| Formula | Space group | Case | Theory | Remark | Total energy with respect to the Pnma structure [meV/atom] |
|---|---|---|---|---|---|
| Ca2SiO4 (calcium orthosilicate) | P63mc, no. 186 | - | PBEsol | - | 235.4 |
| rock-salt germanium(II) sulfide | - | - | LDA | doubtful: it includes the strain energy of another functional's geometry | 18.00 |
| CaF2 (calcium difluoride) | P42/mnm, no. 136 | - | SevenNet-l3i5+D3(BJ) (machine-learned potential) | - | 27.02 |
| PdGe (palladium monogermanide) | F-43m, no. 216 | - | PW91 | doubtful: it includes the strain energy of another functional's geometry | 416.1 |
| HgO (mercury oxide) | P3221, no. 154 | - | LDA | doubtful: it includes the strain energy of another functional's geometry | 2.93 |
| CaH2 | P42/mnm | - | revPBE | doubtful: it includes the strain energy of another functional's geometry | 81.40 |
| titanium(IV) oxide(B) | C2/m, no. 12 | - | PET-OMAD-S (machine-learned potential) | - | -48.91 |
| PtSi (platinum monosilicide) | P63mc, no. 186 | - | LDA | doubtful: it includes the strain energy of another functional's geometry | 372.5 |
| KTaO3 | Cmcm | - | LDA | - | 62.54 |
| anatase-type zirconium oxide | - | - | SevenNet-0 (machine-learned potential) | - | -135.0 |
| PdSi (palladium monosilicide) | F-43m, no. 216 | - | PBE | doubtful: it includes the strain energy of another functional's geometry | 496.8 |
| BiF3 (bismuth(III) fluoride) | Fm-3m, no. 225 | P-43m symmetry prior to optimization | PBE+D3(BJ) | - | 233.6 |
| NiGe | P63/mmc | - | r²SCAN | doubtful: it includes the strain energy of another functional's geometry | 27.59 |
| rock-salt SnS | Fm-3m | - | CHGNet 0.3.0 (machine-learned potential) | - | -0.80 |
| PbF2 (lead difluoride) | Fm-3m, no. 225 | initial structure: fluorite | PBEsol | - | -13.63 |
| CsPbBr3 (caesium lead bromide) | I4/mcm, no. 140 | - | PBEsol | doubtful | 7.62 |
| cubic perovskite strontium zirconium oxide | - | - | WC | doubtful: it includes the strain energy of another functional's geometry | 58.00 |
| TiSi (titanium monosilicide) | Cmmm, no. 65 | initial space group Cmmm | PBEsol | doubtful: it includes the strain energy of another functional's geometry | 233.4 |
| LiTaO3 | Cmcm | - | SevenNet-l3i5 (machine-learned potential) | - | 40.00 |
| NiSi (nickel monosilicide) | Fm-3m, no. 225 | - | PET-OMat-S (machine-learned potential) | - | 511.2 |
| Ga1 Th1 | Pm-3m, no. 221 | - | PET-OMat-S (machine-learned potential) | - | 166.2 |
| SnSe (tin(II) selenide) | F-43m, no. 216 | - | MACE-MPA-0 (machine-learned potential) | doubtful: it includes the strain energy of another functional's geometry | 233.8 |
| SbOF (antimony(III) oxide fluoride) | P21/c, no. 14 | - | r2SCAN+rVV10 | doubtful: it includes the strain energy of another functional's geometry | 58.04 |
| NaMgF3 | Cmcm | - | LDA | - | 19.57 |